DFT results

a-Al2O3/a-InGa3Zn2O8 interface with a nearby oxygen vacancy, at a depth of 3.2 Å in amorphous Al2O3 from interface 1, 4-fold coordinated by Al | TASK (remark: one site in one model; one charge is only metastable; the same calculation in HSE06 missed its lab check) | (+1/0) charge transition level above the a-InGa3Zn2O8 VBM: 3.46 eV
a-HfO2/a-InGa3Zn2O8 interface with a nearby oxygen vacancy, 0.2 Å into the a-HfO2 from interface 1 | HISS (remark: one site in one model; one charge is only metastable; includes a wider rearrangement of the stack; a lower structure may be missing; the same calculation in HSE06 missed its lab check) | (+2/0) charge transition level above the a-InGa3Zn2O8 VBM: 4.52 eV